[PBEsol on HSE06 geometries] anatase titania in I4₁/amd, titanium-site nickel (Ni_Ti), charge +2, spin 1, about C2 symmetry, nucleus: Ni with 6 O at 1.84 to 1.86 Å, part of the defect, 1.84 Å from the atom with the most spin (remark: not checked against measurements; a lower, rearranged state exists): C_Q(⁶¹Ni) = -28.0 MHz
[HSE06] diamond cubic silicon in Fd3̄m, nickel-tin pair (Niᵢ–Sn_Si), charge +1, spin 1/2, about Cs symmetry, nucleus: Ni with 5 Si at 2.26 to 2.38 Å and 1 Sn at 2.52 Å, part of the defect and with the most spin (remark: not checked against measurements; sensitive to the k-mesh): C_Q(⁶¹Ni) = -24.5 MHz, η = 0.16